Simulation summary

GGA-PBEsol gives the band of the Si-H stretch of SiH bonded to four Si (one mode per cell) at the reacting site after the step SiH4(g) → SiH3* + H* (at an adatom and the nearest rest atom (bare Si and bare Si)) on clean Si(111)-2×2 with adatoms (simulation cell of 1.5 nm²) (remark: not checked against measurements; the product may have lower forms) an infrared intensity (per cell, field normal to the surface) of 44 km/mol.